Simulation summary

| formula | space group | case | theory | remark | result |
|---|---|---|---|---|---|
| single Pt atom adsorbed on Mo(100) | - | - | DFT-PBEsol | the same calculation in r2SCAN+rVV10 missed its lab check on barriers; a lower route may have been missed | Ed (hopping, easiest direction) 1.044 eV; adatom migration barrier for hopping in the second most favourable direction 1.088 eV |
| hydroxylated (101) face of α-cristobalite SiO₂ with 4.9 OH nm⁻² present as single silanols | - | band of the O-H stretch of weakly hydrogen-bonded OH bonded to Si (the higher in wavenumber of 2 such; one mode per cell) at the reacting site after the step O-Ru(C5H5)* + H2O + H2O → O-Ru(OH)* + CpH + H2O (earlier: RuCp2 binds at O-H and loses Cp as CpH), 1.6 nm² cell | DFT-PBEsol | not checked against measurements; the product may have lower forms | infrared intensity I⊥ (per cell, field perpendicular to the surface plane) 15 km/mol |
| gaseous GaMe2(iPr-amd) | - | name: (N,N'-diisopropylacetamidinato)dimethylgallium | ωB97M-V//ωB97X-D3(BJ) | not checked against measurements; the ion is at best metastable | vertical detachment energy (VDE) of the anion 0.32 eV |
| monolayer of PtS₂ atop a polar Al₂Te₃ monolayer isostructural with α-In₂Se₃ | - | 2×2 on √3×√3 cells, rotated by 30°, the polar layer strained to fit, the polar layer's dipole towards PtS2, which lies on its fourfold side | optB86b-vdW | not checked against measurements; rough, as the gap is nearly or fully closed; sensitive to the choice of valence shells | interlayer binding energy Eb 17.15 meV/Å²; interlayer separation measured between the facing planes of atoms 3.470 Å |
| hydroxylated bixbyite Y2O3(111), with 3.1 bridging OH per nm² | - | surface Y atom (bonded to 5 O, and to Cl of the adsorbate; 1.2 Å below the adsorbate-free surface's top heavy atom) beside reacted HfCl4 (split into Cl3Hf (on O and Y) and Cl (on Y)), coverage 0.52 per nm² | PBEsol ΔSCF on r2SCAN+rVV10 geometries | its lab check passed, but had no case like this; other products may be lower; less sure for a transition metal in a compound | Y 3d5/2 chemical shift referenced to the substrate's own Y 3d5/2 line 0.09 eV |
| Si self-diffusion along the Σ3 (111)[1-10] symmetric tilt grain boundary in diamond-cubic Si | - | charge 0 | DFT-HSE06 | not checked against measurements | silicon vacancy formation energy 4.24 eV; energy required to form a Si self-interstitial 3.73 eV |
| H loss from adsorbed CH₃CH(CH₃)OH to give CH₃CH(CH₃)O* and H* on Ir(111) after preadsorption of 1.9 C5H5 per nm² | - | 1.61 nm² cell | r2SCAN+rVV10//rev-vdW-DF2 | the same calculation in rev-vdW-DF2 missed its lab check on clean surfaces' barriers; the layer has a lower arrangement that the search missed; any barrier to entering the layer is left out | apparent activation barrier, referenced to the gas-phase reactant -0.24 eV |
| amorphous In-Ga-Zn-O (In:Ga:Zn = 2:1:3) | - | Zn atom (bonded to 4 O; 3.50 Å from the defect) at interstitial H (charge +1; as a hydroxyl; nearest metals Ga at 2.5 Å, In at 2.5 Å, Ga at 2.8 Å, Zn at 2.9 Å and In at 2.9 Å) | HSE06 on r2SCAN geometries | such values missed their lab check; a learned potential made the glass | ⁶⁷Zn quadrupolar coupling constant C_Q -19.9 MHz |
| the aqueous reaction H3PO4 + Al(OH)2(NH2)(H2O) → NH3 + P(O)(OH)2(OAl(OH)2(H2O)) | - | undissociated molecules at 1 mol/L in pure water, no explicit solvent | LC-ωPBE-D3(BJ)/SMD//B3LYP-D4 | checked against only a few measurements | reaction free energy at 25 °C -10.0 kJ/mol |
| the gas-phase oxidative addition Cu(acac) + CH3OH → CuH(CH3O)(acac) | - | acac: acetylacetonate | transition-state theory with Eckart tunneling on ωB97M-V//ωB97X-D3(BJ) | this method missed its lab check on rates; may be far slower at low pressure | log₁₀ reaction probability per collision (100 °C, high-pressure limit) -21.8; log₁₀ reaction probability per collision (200 °C, high-pressure limit) -18.4; log₁₀ reaction probability per collision (300 °C, high-pressure limit) -16.1; log₁₀ reaction probability per collision (400 °C, high-pressure limit) -14.5 |
| amorphous In-Ga oxide (In:Ga = 2:1) | - | O atom (bonded to 3 In and 1 Ga; 2.42 Å from the defect) at interstitial H (charge +1; as a hydroxyl; nearest metals In at 2.6 Å, Ga at 2.6 Å, In at 2.7 Å, In at 2.8 Å and In at 3.5 Å) | DFT-r2SCAN | not checked against measurements; a learned potential made the glass; without the cell's charged background, about 0.2 eV higher per unit of positive charge; with the core hole its sign may differ | initial-state O 1s core-level shift (CLS) from the mean O binding energy in the defect-free film -0.03 eV; initial-state contribution to the O 1s binding energy shift, referenced to the same atom with no defect present 0.01 eV |
| freestanding anatase-phase (I41/amd) TiO₂ nanosheet with (101) faces and 6 cation layers | - | 2×1 cell, bare, doped with 2 Nd for Ti and 1 O vacancy per 39 Å² cell, dopants in the outermost cation layer | LDA on r2SCAN+rVV10 geometries | the same calculation in r2SCAN+rVV10 missed its lab check | E_seg, energy with the dopants at the segregated site minus that with them at the film center -0.418 eV per Nd |
| amorphous In-Ga-Zn-O (In:Ga:Zn = 1:3:6) | - | O atom (bonded to 2 In and 2 Zn; 2.61 Å from the defect) at an O vacancy holding one H (charge +1; as H on metal; the missing O was bonded to 3 In and 1 Zn; nearest metals In at 2.2 Å, In at 2.5 Å, Zn at 2.5 Å, In at 2.5 Å and In at 3.0 Å) | LAK on r2SCAN geometries | such values missed their lab check; a learned potential made the glass | ¹⁷O QCC (C_Q) 2.46 MHz |
| NiSi | Pnma | one I atom captured by the Si monovacancy, I next to 6 Ni and 3 Si, including the vacancy's formation, I taken from I2 gas, removed Si referred to the pure element | DFT-r2SCAN | not checked against measurements | solution energy without ZPE correction 4.17 eV; solution energy E_sol including zero-point energy 4.20 eV |
| amorphous In-Ga-Zn-O (In:Ga:Zn = 3:1:1) | - | O atom (neighbours Zn at 1.95 Å (which has 4 O), In at 2.11 Å (5 O), In at 2.15 Å (6 O), In at 2.20 Å (6 O); 2.27 Å from the defect) at an O vacancy with one H 3.9 Å away (charge +1; as H on metal; the missing O was bonded to 1 In and 3 Zn; the metals nearest to the vacant site are Zn at 2.0 Å, Zn at 2.1 Å, Zn at 2.4 Å, In at 2.5 Å and In at 3.0 Å) | HSE06 ΔSCF on r2SCAN geometries | not checked against measurements; a learned potential made the glass; without the cell's charged background, about 0.2 eV higher per unit of positive charge | O 1s binding energy relative to the average for oxygen in the defect-free film 0.44 eV |
| gaseous MoO2Me | - | name: methyldioxomolybdenum | binary-encounter-Bethe (BEB) theory on G0W0 levels//ωB97X-D3(BJ) | not checked against measurements | Maxwell-averaged electron ionisation rate coefficient ⟨σv⟩ at Te = 2 eV 2.4e-16 m³/s; Maxwell-averaged electron ionisation rate coefficient ⟨σv⟩ at Te = 3 eV 2e-15 m³/s; Maxwell-averaged electron ionisation rate coefficient ⟨σv⟩ at Te = 5 eV 1.4e-14 m³/s; Maxwell-averaged electron ionisation rate coefficient ⟨σv⟩ at Te = 10 eV 7.4e-14 m³/s |
| amorphous InZnO_x (In/Zn = 5/1) | - | O atom (bonded to 4 In; 2.99 Å from the defect) (the higher in coupling of 2 such) at an O vacancy with one H 2.8 Å away (charge -1; as H on metal; the missing O was bonded to 2 In and 1 Zn; the metals nearest to the vacant site are In at 1.8 Å, Zn at 1.9 Å, In at 2.5 Å, Zn at 2.7 Å and In at 3.6 Å) | LAK on r2SCAN geometries | such values missed their lab check; a learned potential made the glass; it may ionize in a larger cell; metals trap two of the electrons, and in HSE06 such forms are almost never as stable as charge +1 | ¹⁷O QCC (C_Q) 2.15 MHz |
| gaseous Al(NH2)3 | - | name: triamidoaluminium | binary-encounter-Bethe (BEB) theory on G0W0 levels//ωB97X-D3(BJ) | not checked against measurements | total electron ionization cross section at 70 eV 11.5 Å²; total electron ionization cross section at 100 eV 11.2 Å²; total electron ionization cross section at 200 eV 8.83 Å²; total electron ionization cross section at 500 eV 5.17 Å²; total electron ionization cross section at 1000 eV 3.12 Å² |
| zinc-blende GaAs | F4̄3m | interstitial Ir, charge +2, spin 1/2, about Cs symmetry | DFT-HSE06 | - | sum of As atomic spin populations 0.35 electrons; sum of Ga atomic spin populations 0.16 electrons; sum of Ir atomic spin populations 0.48 electrons |
| the reaction O3* → O2* + O* on Rh(211) precovered with 7.5 O per nm² | - | 1.07 nm² cell | harmonic transition-state theory on optB88-vdW//rev-vdW-DF2 | the same calculation in rev-vdW-DF2 missed its lab check on clean surfaces' barriers; the layer rearranges into a higher form than its reference, and a lower one may exist; any barrier to entering the layer is left out; no saddle, as the path falls straight to the products | log₁₀ of the reaction probability per gas-surface collision at 300 °C, without blocking by the layer 0.0 |
| (2×1)-reconstructed Si₀.₅Ge₀.₅(100) surface with every dimer atom capped by a single Cl | - | one impact of a neutral 50 eV Kr atom, incident along the normal, on a line that passes 0.53 Å from Cl 2.0 Å above the top and 1.22 Å from Ge at the top, slab at 0 K | r2SCAN molecular dynamics | not checked against measurements; the slab is thin for this impact; a longer run might end differently; one trajectory, not a mean | N_broken, slab bonds still broken between remaining atoms after relaxing 6; number of bonds formed in the slab between the remaining atoms after relaxation 11 |
| bixbyite In₂O₃ | - | Mo-for-In substitution next to an In monovacancy, charge 0, on the In site with 6 O at 2.18 Å and the In site with 6 O at 2.13 to 2.23 Å, atom: O with 1 Mo at 1.78 Å and 1 In at 2.29 Å, 1.8 Å from the defect | r2SCAN ΔSCF | such values missed their lab check | O 1s binding energy shift with respect to the pristine bulk 0.94 eV; initial-state component of the oxygen 1s XPS chemical shift, referenced to the defect-free host 1.30 eV; core-hole screening component of the oxygen 1s XPS chemical shift vs. the defect-free crystal -0.36 eV |
| adsorbate-free Cu(110) | - | surface Cu atom (bonded to 7 Cu, and to C of the adsorbate; 0.1 Å above the adsorbate-free surface's top heavy atom; Cu-Cu 2.46 to 2.54 Å, Cu-adsorbate C 2.08 Å) beside the adsorbed product of the step CoCp(CO)2 → Co(C5H5)(CO)* + CO*, coverage 0.93 per nm² | r2SCAN ΔSCF on r2SCAN+rVV10 geometries | its lab check passed, but had no case like this; the product may have lower forms | Cu 2p3/2 core-level binding energy (CLBE, Fermi-level reference, aligned to one measured peak) 932.80 eV; Cu 2p3/2 chemical shift referenced to the substrate's own Cu 2p3/2 line 0.00 eV; Cu 2p3/2 CLS in the initial-state approximation, relative to the substrate peak -0.14 eV; Cu 2p3/2 final-state shift vs. the substrate line 0.14 eV |
| orthorhombic Sb2Se3 | Pnma | As on Se's site, on the 4c site with 5 Sb neighbours at a mean 3.00 Å, with the pure elements as reservoirs | DFT-HSE06 | an unsure finite-size correction; not checked against measurements | formation energy E_f of the defect with charge +5 for a Fermi level at the top of the valence band -1.08 eV |
| N_O with added F near the a-SiO₂/a-InGaZnO₄ interface | - | 6.5 Å into the amorphous InGaZnO4 from interface 1 | DFT-r2SCAN | one site in one model; a metastable level in HSE06; the glass itself may hold the carrier; includes a wider rearrangement of the stack; its depth differs with its charge; the same calculation in HSE06 missed its lab check | Et − Ev (0/-1), a-InGaZnO₄ 1.35 eV |
| Cr at the (11-23)[1-100] symmetric tilt grain boundary in hcp Ru | - | one solute atom per 0.83 nm² | DFT-r2SCAN | not checked against measurements; the host has moments that may be an artifact | ΔE_seg,FS from substitutional bulk Ru, minimum-energy site on either fracture surface, negative if bound -0.67 eV |
| (NH₂ + H)/AlN(101̄0) (one Al-NH₂ bond per top Al, one N-H bond per top N) | - | surface N atom (bonded to 2 H and Al, and to Al of the adsorbate; donating 2 H bonds to N; level with the adsorbate-free surface's top heavy atom) beside the adsorbed product of the step N-AlEt2* + N2H4 → N-AlEt(NHNH2)* + C2H6 (earlier: AlEt3 monomer binds at N-H and loses Et as C2H6), coverage 1.08 per nm² | HSE06 ΔSCF on r2SCAN+rVV10 geometries | its lab check passed, but had no case like this; the product may have lower forms | N 1s core ionization energy (relative to the vacuum level of the surface with no adsorbate, calibrated using one experimental peak) 402.73 eV; N 1s chemical shift referenced to the substrate's own N 1s line 1.79 eV |
| TiSi | Pnma | Ni migration by the vacancy mechanism, on Si's site, paired with a vacancy of Si, axes b < c < a | PBEsol on r2SCAN geometries | not checked against measurements; an upper bound; activation energies built on it missed their lab check | migration barrier Em (∥ [010]) 2.78 eV; Em (3D), upper bound 2.87 eV; highest saddle-point energy for solute jumps, relative to the most stable solute–vacancy pair 1.19 eV |
| single Sn adatom at a close-packed step on vicinal W(110) | - | - | transition-state theory on RPBE with r2SCAN+rVV10's prefactor | the same calculation in r2SCAN+rVV10 missed its lab check on barriers | hopping rate per path along the step edge, at its foot, at 25 °C 3.9e+06 s⁻¹; hopping rate per path along the step edge, at its foot, at 100 °C 5.5e+07 s⁻¹; hopping rate per path along the step edge, at its foot, at 250 °C 1.1e+09 s⁻¹; hopping rate per path along the step edge, at its foot, at 400 °C 5.8e+09 s⁻¹ |
| amorphous InGaO_x (In/Ga = 3/1) | - | O atom (bonded to 3 In; 2.67 Å from the defect) at interstitial H (charge +1; as a hydroxyl; nearest metals In at 2.6 Å, Ga at 2.6 Å, Ga at 2.7 Å, In at 2.9 Å and In at 2.9 Å) | DFT-r2SCAN | not checked against measurements; a learned potential made the glass; without the cell's charged background, about 0.2 eV higher per unit of positive charge; with the core hole its sign may differ | initial-state O 1s core-level shift (CLS) from the mean O binding energy in the defect-free film -0.40 eV; initial-state contribution to the O 1s binding energy shift, referenced to the same atom with no defect present 0.09 eV |
| bare rutile SnO2(110) | - | etch step *OH + *OH → *O + H2O(g) (H2O forming from OH and a neighbouring OH; once the site has reacted with 2 HBr), 1.29 nm² cell | HSE06-D3(BJ)//r2SCAN+rVV10 | not checked against measurements; sensitive to the slab's thickness; the initial surface may have a lower form | energy barrier 2.35 eV; activation energy of the reverse reaction starting from the adsorbed products 0.66 eV |
| α-Al₂O₃(0001) hydroxylated to a bridging OH coverage of 15.3 nm⁻² | - | etch step *Al + *OH + HF(g) + NH3(g) → *Al-F + H2O(g) + NH3(g) (HF turning OH into H2O, with NH3 as the proton's relay), 1.37 nm² cell | RPBE//r2SCAN+rVV10 | not checked against measurements; a lower path may exist; a surface atom is also pulled from its site | activation energy of the reverse reaction, measured from the adsorbed products 0.76 eV |